Computed values

eitelite MgNa₂C₂O₆ by HSE06@PBE => calculated energy band gap 6.7 eV
KNaAl2Ge2 [P4mm], at 2 GPa by DFT-HSE06 => calculated energy band gap 0.0 eV
Ag3AuIn8 [Ibam] by HSE12 => calculated energy band gap 0.0 eV
rhombohedral sodium scandium sulfide (NaScS₂) [R-3m, no. 166], +1.5% uniaxial strain along [11-20] by GW (G0W0@HSE06) => calculated energy band gap 3.6 eV
tetragonal Zn₄Rh₈CdMgSi₂ [I4/mmm, no. 139] by DFT-HSE06 => calculated energy band gap 0.0 eV
C14H14Cl2N2O4Pt [C2/c], at 1.5 GPa by r2SCAN+D3(BJ) => calculated energy band gap 2.3 eV
rhombohedral Sc₃BP₄ [R3m, no. 160], on the lattice of Al3BP4 by mTASK => calculated energy band gap 1.5 eV
trigonal ZnCdSr₂O₂S₂ [P3m1, no. 156] by HSEsol => calculated energy band gap 3.1 eV
hexagonal intermetallic GdPdSn [P-62m, no. 189], on the lattice of GdPdAl by HISS => calculated energy band gap 0.0 eV
monoclinic HgZn₂Se₂Te [Cm, no. 8] by DFT-HSE06 => calculated energy band gap 1.2 eV
GeSnC [F222] by HISS => calculated energy band gap 0.0 eV
In4Ga2P3As3 [P3m1] by optB88-vdW => calculated energy band gap 0.0 eV
monoclinic Ge₄SeTe₃ [Pm, no. 6], -1.6% uniaxial strain along [100] by GW (G0W0@HSE06) => calculated energy band gap 0.4 eV
rhombohedral platinum indium tin oxide (PtIn₂SnO₆) [R3, no. 146] by DFT-HSE06 => calculated energy band gap 0.0 eV
monoclinic C₂As₂F₁₂N₂Te₄ [P2₁/c, no. 14], at 8 GPa by HSE06+D3(BJ) (remark: doubtful: the cell isn't fully relaxed) => calculated energy band gap 1.8 eV
monoclinic hafnium zirconium molybdenum oxide (HfZrMo₄O₁₆) [C2/m, no. 12], +2% uniaxial strain along [100] by DFT-r2SCAN => calculated energy band gap 3.3 eV
hexagonal yttrium indium nitride (Y₃InN₂) [P6₃/mmc, no. 194], at 4 GPa by TM => calculated energy band gap 0.0 eV
rhombohedral CS₁₄ [R-3m, no. 166], +1.5% biaxial strain in the (0001) plane by HSE06+D3 => calculated energy band gap 3.6 eV
monoclinic GeSe₃ [P2₁/m, no. 11], +1.6% biaxial strain in the (001) plane, other dimensions held by HLE17 => calculated energy band gap 0.3 eV; vs experimental value: GeSe3 (amorphous): optical gap = 2.04 eV (film, evaporated, as-deposited, Tauc plot)
C9H9NO2 [P-1], -1.2% biaxial strain in the (001) plane by DD-RSH-CAM => calculated energy band gap 5.6 eV
X2-Sc2SiO5 [C2/c], -0.75% biaxial strain in the (001) plane by DD-r2SCANH => calculated energy band gap 7.7 eV
monoclinic hafnium zirconium sulfide (Hf₄ZrS₁₀) [C2/m, no. 12] by evGW0@r2SCAN => calculated energy band gap 2.0 eV
Zr3Co2Cu [P4/mmm] by vdW-DF3-opt1 => calculated energy band gap 0.0 eV
triclinic Zn₄Si₃GeO₁₂ [P-1, no. 2] by DFT-HSE06 => calculated energy band gap 5.3 eV